Computed values

## charge-compensated Gd/Ce co-doped polar orthorhombic HfO2 (Pca2_1) with Gd on 6.25% and Ce on 3.12% of cation sites and vacancies on 1.56% of O sites, zero stress, one Hf29Gd2CeO63 SQS supercell, coherent switching path through the t-phase
r2SCAN+rVV10 results
remark: not checked against measurements
ferroelectric switching barrier: 66.0 meV per formula unit
reaction energy of polarization switching, E_final − E_initial, without dopant rearrangement: 32.3 meV per formula unit
spontaneous polarisation along c, taken as half the switched charge: 47.1 μC cm⁻²

## glassy InGaZnO4, one He atom, at the bottleneck of one simulation cell, within a ring of 2 Ga, 2 Zn and 4 O, centered 1.26 Å from the nearest atom of the unperturbed glass, shortest contact He···O 2.07 Å
PBE0-D3(BJ) on r2SCAN+rVV10 geometries results
remark: not checked against measurements; a learned potential made the glass; bonds of the glass change; the energy may include a settling of the glass
percolation barrier for permeation through the glass, measured from the free gas: 1.73 eV
Ea for diffusion (highest transition state on the easiest route through the glass vs. the most stable site): 1.51 eV

## gas-phase proton-transfer reaction RhCl(PF3)2 + N2H4 → Rh(NH2NH)(PF3)2 + HCl
ωB97M-V//ωB97X-D3(BJ) results
Eckart κ(T) for the highest transition state at T = 100 °C: 1
Eckart κ(T) for the highest transition state at T = 200 °C: 1
Eckart κ(T) for the highest transition state at T = 300 °C: 1
Eckart κ(T) for the highest transition state at T = 400 °C: 1

## product complex of the gas-phase ligand exchange Ir(acac)(CO)2 + AlH3 → IrH(CO)2 + AlH2(acac), singlet; acac: acetylacetonate
ωB97X-D3(BJ) results
Ir-O bond length (bond that breaks during the reaction): 2.05 Å
Mayer bond order (MBO) of the Ir–O bond cleaved during the reaction: 0.40
Al-H bond length (bond that breaks during the reaction): 2.52 Å
Mayer bond order (MBO) of the Al–H bond cleaved during the reaction: 0.10
Ir–H separation for the bond created by the reaction: 1.63 Å
Mayer bond order for the iridium–hydrogen bond established in the course of the reaction: 0.78

## cubic RhSi (rhodium silicide) (P213), 0.2 at% Si above stoichiometry
PBEsol + transition-state theory with r2SCAN vibrations results
remark: the same calculation in r2SCAN missed its lab check on diffusion in compounds; a lower path may exist
Ea of the net-transport (non-tracer) diffusivity of Rh at 300 °C: 2.87 eV
log₁₀(D / cm² s⁻¹) for net Rh transport at 100 °C (non-tracer): -41.0
log₁₀(D / cm² s⁻¹) for net Rh transport at 300 °C (non-tracer): -27.5
log₁₀(D / cm² s⁻¹) for net Rh transport at 400 °C (non-tracer): -23.7

## amorphous multicomponent oxide with In, Ga and Zn cations in a mole ratio of 5:1:6, O atom (bonded to 2 In and 2 Zn; 2.95 Å from the defect) at an O vacancy (charge 0; the missing O was bonded to 2 In, 1 Ga and 1 Zn; nearest metals Ga at 1.6 Å, In at 1.8 Å, Zn at 2.3 Å, In at 2.7 Å and In at 3.5 Å)
HSE06 on r2SCAN geometries results
remark: such values missed their lab check; a learned potential made the glass
¹⁷O QCC (C_Q): 2.90 MHz

## [Co(HO2)(H2O)5]2+ in water, octahedral, quintet, ligand bound by 1 O, protonated at O; ligand, in any protonation state: peroxide
B3LYP-D4/C-PCM with 12 explicit outer waters results
remark: a ligand is largely a radical, so the oxidation state is only formal
average distance from cobalt to the oxygen donor atoms of the ligand: 2.216 Å
average Co–OH₂ bond length: 2.113 Å
total number of HBs donated to the outer solvating waters: 10
number of H-bonds accepted by the solute from the outer waters: 1

## layered hexagonal (held flat) Al0.67Sc0.33N with Ga on 16.7% of the cation sites, clamped to the wurtzite phase's (0001) plane at +3% biaxial strain, one quasi-random Al24Sc16Ga8N48 cell
r2SCAN+rVV10 results
remark: not checked against measurements
lattice parameter a: 3.368 Å
c-axis length: 4.428 Å

## amorphous HfO2 surface with OH at an areal density of 6.7 nm⁻², C atom (bonded to 3 H and Si; one of 3 alike) of intact adsorbed SiMe3Cl, coverage 0.84 × 10¹⁴ cm⁻²
PBEsol ΔSCF on r2SCAN+rVV10 geometries results
remark: its lab check passed, but had no case like this; one small patch, and a learned potential made the glass
C 1s XPS binding energy referred to the vacuum level of the surface before adsorption and calibrated to a single measured peak: 289.18 eV

## β-Ga2O3 (C2/m), Mg on Ga's site, charge +1, spin 1, on the Ga site with 6 O at a mean 2.00 Å, about C1 symmetry, nucleus: O with 3 Ga at 1.90 to 2.05 Å, 4.64 Å from the atom with the most spin
r2SCAN on HSE06 geometries results
remark: in a test radical the isotropic part was over 25% off the all-electron value
isotropic part of the ¹⁷O hyperfine tensor: -38.1 MHz
oxygen-17 anisotropic hyperfine constant b, defined by A∥ = a + 2b: -29.7 MHz

## gaseous NiBr2, name: nickel dibromide
PBE0-D3(BJ)//ωB97X-D3(BJ) results
remark: not checked against measurements; a ground state's spin is unsure
adiabatic ionization energy (rearranged cation): 10.46 eV

## amorphous Ga-Zn oxide (Ga:Zn = 2:1), Ga atom (bonded to 5 O; 3.70 Å from the defect) at interstitial H (charge -1; as H on metal; nearest metals Zn at 1.6 Å, Zn at 1.7 Å, Zn at 2.4 Å, Zn at 2.8 Å and Ga at 3.5 Å)
LAK on r2SCAN geometries results
remark: such values missed their lab check; a learned potential made the glass; usually not the lowest form at this charge; includes a lasting rearrangement of the glass
C_Q (e²qQ/h) of ⁷¹Ga: -13.5 MHz

## gas-phase dissociative electron attachment e⁻ + i-C3F7CN → CF3CF(CF2)CN⁻ (much stretched) + F, parent molecule: heptafluoroisobutyronitrile
B2GP-PLYP-D3(BJ)//ωB97X-D3(BJ) results
remark: not checked against measurements
minimum energy thermochemically required for the reaction at 0 K: 2.33 eV

## tetragonal (P42/nmc) ZrO2:Sc,Cl with Sc at a cation-site fraction of 3.12% and Cl at an anion-site fraction of 1.56%, relaxed lattice parameters and positions (zero stress), one Zr31ScO63Cl SQS, no configurational averaging
PBEsol results
remark: the same calculation in r2SCAN+rVV10 missed its lab check; functionals disagree widely
tr(ε^S)/3 (static, relative): 77.3
lowest eigenvalue of the clamped static dielectric tensor: 19.4
intermediate principal low-frequency dielectric constant at constant strain, ionic plus electronic: 94.1
maximum principal value of the clamped static dielectric tensor (constant strain): 118.2

## O interstitial in an amorphous In-Ga mixed oxide (In:Ga = 1:5 by moles of metal), site that forms a peroxide in charge state 0, with one O bonded to Ga at 1.97 and 2.01 Å and the other to Ga at 1.95 Å and In at 2.23 Å
DD-PBE0 results
remark: a learned potential made the glass; not checked against measurements, and a related check on crystals missed; a single hole may be bound too weakly; one site in one model
(0/−) level's depth below the conduction band minimum: 1.04 eV
(−/2−) level's depth below the conduction band minimum: 2.09 eV
(0/−) level relative to the valence band maximum: 3.34 eV
(−/2−) level relative to the valence band maximum: 2.29 eV

## step in which adsorbed CH3C(C)CHC(C)CH2 and adsorbed O react to give adsorbed CH3C(C)CHC(C)CH and adsorbed OH on Ru(0001)
RPBE//rev-vdW-DF2 results
remark: not checked against measurements
surface reaction energy ΔE, each adsorbate in its own cell: 0.97 eV

## amorphous In-Ga-Zn oxide (In:Ga:Zn = 2:1:3), O atom (bonded to 1 In and 3 Zn; 2.90 Å from the defect) at an O vacancy holding one H (charge -1; as H on metal; the missing O was bonded to 2 In and 2 Zn; nearest metals Zn at 1.9 Å, In at 1.9 Å, Zn at 2.3 Å, In at 2.6 Å and Zn at 3.7 Å)
LAK on r2SCAN geometries results
remark: such values missed their lab check; a learned potential made the glass; it may ionize in a larger cell; metals trap two of the electrons, and in HSE06 such forms are almost never as stable as charge +1
¹⁷O QCC (C_Q): -2.92 MHz

## Ni5Ga3 (Cmmm), r2SCAN structure, axes c < a < b
r2SCAN+SOC + Boltzmann transport with a constant mean free path results
remark: the same calculation in r2SCAN missed its lab check
Hall carrier concentration nH at 295 K (from the magnitude of the mean RH): 3.04 ×10²² cm⁻³
Hall mobility per nm of mean free path at 295 K: 1.58 cm²/(V s)

## 180° domain wall on the (10-10) plane in wurtzite Al0.750Y0.250N, inversion domain boundary of zigzag IDB* type, one randomly generated alloy arrangement with 216 sites
r2SCAN+rVV10 results
remark: not checked against measurements
σDW: 113 mJ/m²
mean barrier for sideways motion of the flat domain wall by one step: 413 mJ/m²

## intermediate in the aqueous cleavage of the Si-Cl bond of Si(OSiH3)2(OH)-Cl (a cluster model of SiO2 with leftover Cl) by water, 3 further explicit waters, in pure water, associative path; at this point: adduct
ωB97M-V/SMD//B3LYP-D4 results
bond order (Wiberg) of the Si–Cl linkage to the departing fragment: 0.49
central Si atomic charge (IAO): 1.80 e
charge of the departing Cl atom in the intrinsic atomic orbital basis: -0.59 e

## gas-phase dissociation GeEtCl2 → GeCl2 + C2H5
PBE0-D3(BJ)//ωB97X-D3(BJ) results
remark: not checked against measurements
bond dissociation energy (BDE) at 0 K: 1.20 eV

## diamond cubic Si (Fd-3m), vacancy of Si next to interstitial O, charge -1, spin 1/2, about C2v symmetry, nucleus: Si with 4 Si at 2.35 to 2.36 Å, 3.94 Å from the atom with the most spin, mean of 4 alike
r2SCAN on HSE06 geometries results
remark: the isotropic part lacks core polarization
²⁹Si isotropic hyperfine coupling constant: -16.7 MHz
²⁹Si anisotropic hyperfine parameter b (with A∥ = a + 2b): -2.10 MHz

## dissociation of adsorbed C2H2 into 2 adsorbed CH on Rh(111) with 3.0 preadsorbed CHC per nm², in-plane cell area 1.01 nm²
harmonic transition-state theory on RPBE//rev-vdW-DF2 results
remark: any barrier to entering the layer is left out
common logarithm of the reaction probability per surface collision from the gas phase at 300 °C, layer blocking not included: 0.0

## clean Pt(111), inhibitor layer of pyridine (bound by pyridine → C5H4N* + ½ H2), A = 1.67 nm² per cell
optB88-vdW//r2SCAN+rVV10 results
remark: r2SCAN+rVV10 missed its lab check on layers' densities and losses
incremental reaction energy per molecule from 3.6 to 4.2 molecules per nm²: -0.77 eV
incremental reaction energy per molecule from 4.2 to 4.8 molecules per nm²: -0.10 eV